Calculated properties

DFT (PBE) predicts that the (110) surface of zinc-blende InP (F-43m) (12.5 Å film) (remark: doubtful: it includes the strain energy of another functional's geometry) has a surface energy of 0.58 J/m2. Measurements on it find a surface energy of 0.86 J/m² ((110) face, fracture surface energy).
r2SCAN meta-GGA gives a (110)-oriented surface of Al2Hf6CN (C2/m) (12.7 Å film) a surface energy of 2.44 J/m2.
DFT (PBE) gives a (100)-oriented surface of GaIn2As3 (Imm2) (6.3 Å film) (remark: doubtful: it includes the strain energy of another functional's geometry) a surface energy of 0.49 J/m2.
DFT (PBE) gives a (110)-oriented surface of Cu2TiMg (P4/mmm) (8.8 Å film) a surface energy of 1.35 J/m2.
DFT (PBEsol) predicts that a (010)-oriented surface of ReThB4 (Cmmm) (4.8 Å film) has a surface energy of 2.69 J/m2.
revPBE gives the (111) surface of L12 Fe3Pt (Pm-3m) (6.4 Å film) (remark: doubtful: it includes the strain energy of another functional's geometry) a surface energy of 1.86 J/m2.
DFT (PBE) predicts that a (11-20)-oriented surface of GaInAsSb (P3m1) (6.6 Å film) has a surface energy of 0.30 J/m2.
PET-MAD-S 1.6 (machine-learned potential) gives a (11-20)-oriented surface of Al5PAs4 (R3m) (4.0 Å film) a surface energy of 0.69 J/m2.
MACE-MPA-0 (machine-learned potential) predicts that a (001)-oriented surface of C49-titanium disilicide (5.3 Å film) has a surface energy of 1.84 J/m2.
revPBE predicts that a (11-20)-oriented surface of NbTaC2 (P-6m2) (3.7 Å film) (remark: doubtful: it includes the strain energy of another functional's geometry) has a surface energy of 1.92 J/m2.
r2SCAN meta-GGA gives a (010)-oriented surface of AlBN2 (Pmc21) (10.1 Å film) a surface energy of 3.04 J/m2.
DFT-LDA predicts that the (11-20) surface of In4AlP3Sb2 (R3m) (4.3 Å film) (remark: doubtful: it includes the strain energy of another functional's geometry) has a surface energy of 0.54 J/m2.
DFT (PBEsol) gives a (010)-oriented surface of HZO (HfZrO4) (Pc) (15.7 Å film) a surface energy of 1.54 J/m2.
WC predicts that the (11-20) surface of SiC2 (P-3m1) (7.3 Å film) (remark: doubtful: it includes the strain energy of another functional's geometry) has a surface energy of 2.07 J/m2.
r2SCAN meta-GGA predicts that a (100)-oriented surface of Ti2BC (P21/m) (8.7 Å film) has a surface energy of 1.75 J/m2.
r2SCAN meta-GGA predicts that the (100) surface of Zr2Ti2NbN5 (C2/m) (17.9 Å film) (remark: doubtful: it includes the strain energy of another functional's geometry) has a surface energy of 2.58 J/m2.
CHGNet 0.3.0 (machine-learned potential) gives a (100)-oriented surface of Co2GeSi (P21) (9.1 Å film) a surface energy of 0.74 J/m2.
r2SCAN meta-GGA gives a (110)-oriented surface of Al2CuAg (P4mm) (6.0 Å film) (remark: doubtful: it includes the strain energy of another functional's geometry) a surface energy of 1.12 J/m2.
DFT (PBEsol) gives the (010) surface of ZrMoIr2Si2 (Pmc21) (14.5 Å film) a surface energy of 2.79 J/m2.
SevenNet-l3i5 (machine-learned potential) predicts that a (001)-oriented surface of orthorhombic strontium hydride (10.8 Å film) has a surface energy of 0.44 J/m2.
MACE-MPA-0 (machine-learned potential) predicts that a (010)-oriented surface of RbO (Immm) (11.9 Å film) has a surface energy of 0.27 J/m2.
DFT (PBE) predicts that a (010)-oriented surface of Sc3Y2N5 (Immm) (4.7 Å film) (remark: doubtful: it includes the strain energy of another functional's geometry) has a surface energy of 0.93 J/m2.
PW91 predicts that a (110)-oriented surface of rock-salt cesium chloride (14.6 Å film) (remark: doubtful: it includes the strain energy of another functional's geometry) has a surface energy of 0.18 J/m2.
DFT (PBE) predicts that a (110)-oriented surface of NaCl-type tin antimonide (17.2 Å film) (remark: doubtful: it includes the strain energy of another functional's geometry) has a surface energy of 0.30 J/m2.
PET-OMat-S (machine-learned potential) gives a (010)-oriented surface of PtZrSi2 (Pmc21) (20.8 Å film) a surface energy of 2.11 J/m2.
PW91 gives a (100)-oriented surface of GeSc2SeTe3 (Imm2) (11.4 Å film) (remark: doubtful: it includes the strain energy of another functional's geometry) a surface energy of 0.14 J/m2.
PET-OMat-S (machine-learned potential) gives the (010) surface of BiInS3 (P21/m) (7.7 Å film) a surface energy of 0.27 J/m2.
DFT (PBEsol) predicts that the (11-20) surface of Sn2CGe (P3m1) (7.9 Å film) (remark: doubtful: it includes the strain energy of another functional's geometry) has a surface energy of 0.49 J/m2.
revPBE+D3(BJ) predicts that a (010)-oriented surface of ZnMgO2 (Pmmn) (8.5 Å film) (remark: doubtful: it includes the strain energy of another functional's geometry) has a surface energy of 1.54 J/m2.
MACE-MPA-0 (machine-learned potential) gives a (001)-oriented surface of NbGaSi2 (P21) (15.0 Å film) a surface energy of 0.88 J/m2.
DFT (PBE) predicts that a (11-20)-oriented surface of PtSeTe (P3m1) (3.9 Å film) has a surface energy of 0.46 J/m2.
BLYP predicts that a (110)-oriented surface of rock-salt zinc oxide (Fm-3m) (10.7 Å film) (remark: doubtful: it includes the strain energy of another functional's geometry) has a surface energy of 1.12 J/m2.